DFT results

Task: estimate the DFT-HSE06 result for near-interface V_O, monoclinic HfO2(001) on amorphous SiO2 (z = 1.5 Å into m-HfO2, with z = 0 at interface 1) (remark: one site in one model; shallow levels aren't counted).
Answer: favoured charge state with the Fermi level at the valence band edge of monoclinic HfO2 2 e and charge state of lowest formation energy, Fermi level at the CBM of monoclinic HfO2 -1 e